Calculations on AuHf4N3 (No. 194) with DFT-r2SCAN yield a C_abs/V of a small sphere in water (400–700 nm) of 25 μm²/μm³ and a C_abs/V of a small sphere in water (700–1350 nm) of 3.7 μm²/μm³.
Calculations on Y5NiGa2 (Pbam) with DFT-r2SCAN yield a C_abs/V of a small sphere in water (400–700 nm) of 21 μm²/μm³ and a C_abs/V of a small sphere in water (700–1350 nm) of 5.9 μm²/μm³.